LuH₂Cl (R-3m), lattice fixed to that of LuH₂Br by DD-r²SCANH => calculated E_gap 3.44 eV
InAlPAs (Pmm2), biaxially strained by +3% in the (001) plane, cell otherwise fixed by LMBJ => calculated E_gap 1.54 eV